w-GaN:Sc with Sc at 41.7% of cation sites, (0001)-oriented film at +2% epitaxial strain, biaxial, one Ga28Sc20N48 special quasirandom structure, uniform switching through the hexagonal layered (h-BN-type) phase
functional: r2SCAN+rVV10
remark: not checked against measurements
transition-state energy for polarization switching, relative to the initial polar state: 157.0 meV per formula unit
E_reversed − E_initial (dopants fixed in place): -1.5 meV per formula unit

polar orthorhombic (Pca21) HfO2 with Lu on 12.5% of the cation sites and compensating vacancies on 3.12% of the O sites, stress-free, one quasi-random Hf28Lu4O62 cell, uniform polarization reversal through the tetragonal structure
functional: DFT (PBEsol)
remark: not checked against measurements; the tetragonal structure is distorted
transition-state energy for polarization switching, relative to the initial polar state: 41.9 meV per formula unit
E_reversed − E_initial (dopants fixed in place): 28.5 meV per formula unit
½ΔP on switching, c-axis component: 43.6 μC/cm2

ZrO2:Mg (Pca2₁, 9.38% cation-site substitution, 4.69% of O sites vacant for charge balance), stress-free, single Zr29Mg3O61 special quasirandom structure, collective polarization reversal through the nonpolar tetragonal intermediate
functional: DFT (r2SCAN)
remark: not checked against measurements; a more distorted form of the stress-free polar phase is lower; probably an upper bound
transition-state energy for polarization switching, relative to the initial polar state: 18.6 meV per formula unit

Hf0.5Zr0.5O2:Mg (Pca2₁, 3.12% cation-site substitution, 1.56% of O sites vacant for charge balance), (001) film, -1% biaxial strain, Zr16Hf15MgO63 SQS cell, homogeneous polarization switching via the tetragonal phase
functional: DFT (r2SCAN)
remark: not checked against measurements
transition-state energy for polarization switching, relative to the initial polar state: 52.2 meV per formula unit
E_reversed − E_initial (dopants fixed in place): 11.3 meV per formula unit
½ΔP on switching, c-axis component: 51.2 μC/cm2

polar o-ZrO2 co-doped on the cation sublattice with Y (12.5%) and Ta (12.5%), no applied stress, one quasirandom Zr24Y4Ta4O64 supercell, single-domain homogeneous reversal, Pbcm-mediated, O crossing from one side of the cation planes to the other
functional: HSE06 on r2SCAN+rVV10 geometries
remark: not checked against measurements
transition-state energy for polarization switching, relative to the initial polar state: 155.0 meV per formula unit

Mg-Si co-doped wurtzite AlN with 12.5% Mg and 12.5% Si on the cation sites, cell relaxed to zero stress, single Al36Mg6Si6N48 SQS, lowest-energy polarization inversion path found with no imposed uniformity, 48 f.u.
functional: r2SCAN+rVV10
remark: not checked against measurements
transition-state energy for polarization switching, relative to the initial polar state: 78.2 meV per formula unit

Y,F-codoped polar orthorhombic ZrO2 (Pca2₁) with Y on 6.25% of cation sites and F on 3.12% of anion sites, no applied stress, one quasirandom Zr30Y2O62F2 supercell, single-domain homogeneous reversal, Pbcm-mediated, O crossing from one side of the cation planes to the other
functional: HSE06 on r2SCAN+rVV10 geometries
remark: not checked against measurements
transition-state energy for polarization switching, relative to the initial polar state: 158.0 meV per formula unit

Sn-substituted Pca2₁ HfO2, 6.25% of cation sites, no applied stress, one quasirandom Hf30Sn2O64 supercell, single-domain homogeneous reversal, Pbcm-mediated, O crossing from one side of the cation planes to the other
functional: r2SCAN+rVV10
remark: not checked against measurements
transition-state energy for polarization switching, relative to the initial polar state: 166.3 meV per formula unit
E_reversed − E_initial (dopants fixed in place): 0.1 meV per formula unit
½ΔP on switching, c-axis component: 69.4 μC/cm2

polar orthorhombic (Pca21) ZrO2 with Al on 6.25% of the cation sites, compensating vacancies on 1.56% of the O sites and uncompensated vacancies on 1.56% of the O sites, stress-free, one quasi-random Zr30Al2O62 cell, uniform polarization reversal with oxygen crossing the cation planes, through Pbcm
functional: DFT-LDA
remark: not checked against measurements
transition-state energy for polarization switching, relative to the initial polar state: 123.4 meV per formula unit
E_reversed − E_initial (dopants fixed in place): 35.1 meV per formula unit
½ΔP on switching, c-axis component: 70.3 μC/cm2

Ti-substituted Pca2₁ Hf0.5Zr0.5O2, 6.25% of cation sites, (111) film, +3% biaxial strain, Hf15Zr15Ti2O64 SQS cell, homogeneous polarization switching via the tetragonal phase
functional: HSE06 on r2SCAN+rVV10 geometries
remark: not checked against measurements
transition-state energy for polarization switching, relative to the initial polar state: 31.2 meV per formula unit

w-Al0.83Sc0.17N:In with In at 16.7% of cation sites, cell relaxed to zero stress, single Al32Sc8In8N48 SQS, lowest-energy polarization inversion path found with no imposed uniformity, 48 f.u.
functional: DFT (PBEsol)
remark: not checked against measurements
transition-state energy for polarization switching, relative to the initial polar state: 80.0 meV per formula unit

w-Al0.67Sc0.33N:Ga with Ga at 16.7% of cation sites, film orientation (0001), +1% biaxial strain, single quasi-random Al24Sc16Ga8N48 supercell, lowest unconstrained path located for switching 48 formula units
functional: DFT (r2SCAN)
remark: not checked against measurements
transition-state energy for polarization switching, relative to the initial polar state: 66.8 meV per formula unit

w-AlN:La with La at 16.7% of cation sites, (0001)-oriented film at 0% epitaxial strain, biaxial, one Al40La8N48 special quasirandom structure, uniform switching through the hexagonal layered (h-BN-type) phase
functional: DFT (r2SCAN)
remark: not checked against measurements
transition-state energy for polarization switching, relative to the initial polar state: 428.6 meV per formula unit
E_reversed − E_initial (dopants fixed in place): 11.1 meV per formula unit
½ΔP on switching, c-axis component: 121.9 μC/cm2

Hf0.5Zr0.5O2:Y (Pca2₁, 6.25% cation-site substitution, 1.56% of O sites vacant for charge balance), biaxially strained (+2%) (001) film, single Hf15Zr15Y2O63 SQS, coherent polarization reversal, O-crossing path through Pbcm (cation planes traversed)
functional: r2SCAN+rVV10
remark: not checked against measurements
transition-state energy for polarization switching, relative to the initial polar state: 152.4 meV per formula unit
E_reversed − E_initial (dopants fixed in place): 4.5 meV per formula unit
½ΔP on switching, c-axis component: 69.1 μC/cm2

Hf0.5Zr0.5O2:La (Pca2₁, 6.25% cation-site substitution, 1.56% of O sites vacant for charge balance), film orientation (001), +3% biaxial strain, single quasi-random Hf15Zr15La2O63 supercell, lowest unconstrained path located for switching 32 formula units
functional: HSE06 on r2SCAN+rVV10 geometries
remark: not checked against measurements
transition-state energy for polarization switching, relative to the initial polar state: 47.1 meV per formula unit

ZrO2:Bi (Pca2₁, 18.8% cation-site substitution, 4.69% of O sites vacant for charge balance), cell relaxed to zero stress, single Zr26Bi6O61 SQS, lowest-energy polarization inversion path found with no imposed uniformity, 32 f.u.
functional: DFT-LDA
remark: not checked against measurements; a more distorted form of the stress-free polar phase is lower
transition-state energy for polarization switching, relative to the initial polar state: 55.6 meV per formula unit